Calculated properties

When the aqueous cleavage of the Ge-Si bond of GeH(OH)2-SiH3 (a cluster model of SiGe) by HF2⁻ with NH4⁺ (3 further explicit waters, etchant at 1 mol/L, its parts already together, associative path) is calculated with PBE0-D3(BJ)/SMD//B3LYP-D4 (remark: this method missed its lab check), the ΔG(separated reactants → reactant complex) at 25 °C is 10.8 kJ mol⁻¹, the G<sub>rel</sub> of the 1st intermediate (adduct, T = 25 °C, referenced to separated reactants) is 34.2 kJ mol⁻¹, the ΔG of TS2 vs. separated reactants (Ge–Si cleavage, 25 °C) is 146.9 kJ mol⁻¹, the ΔG(separated reactants → Int2) at 25 °C, with the bond cleaved and a new substituent on the central atom is 132.5 kJ mol⁻¹, the free energy of the third transition state (2 hydrogen transfers) relative to the isolated reactants at 25 °C is 131.9 kJ mol⁻¹ and the product-complex free energy at 25 °C, referenced to the free reactants is -10.5 kJ mol⁻¹.

When the Hf-O cleavage reaction in the wet etch of Hf silicate by aqueous HF<sub>2</sub>⁻ (model cluster Hf(OSiH<sub>3</sub>)<sub>2</sub>(OH)-OSiH<sub>3</sub>) (3 additional explicit waters, etchant concentration 1 mol/L, via initial coordination of the entering group to the metal) is calculated with LC-ωPBE-D3(BJ)/SMD//B3LYP-D4 (remark: this method missed its lab check; includes the metal's uptake of water; the metal may hold too few waters; forms with a further bridge, which can be much lower, were left out), the ΔG(separated reactants → reactant complex) at 25 °C is -46.3 kJ mol⁻¹, the Gibbs free energy of the first transition state (Hf-F bond formation) relative to the separated reactants at 25 °C is -4.4 kJ mol⁻¹, the free energy of intermediate 1 (bond not yet cleaved, new ligand other than water bound to the metal) at 25 °C with respect to the separated reactants is -77.5 kJ mol⁻¹, the ΔG<sub>TS2</sub> relative to the free reactants (Hf-F bond forming, T = 25 °C) is -43.2 kJ mol⁻¹, the ΔG of the second intermediate vs. separated reactants (bond intact, new ligand other than H2O on the metal, 25 °C) is -108.7 kJ mol⁻¹ and the free energy of the third activated complex (H transfer) relative to the sum of the individual reactant free energies at 25 °C is -82.7 kJ mol⁻¹.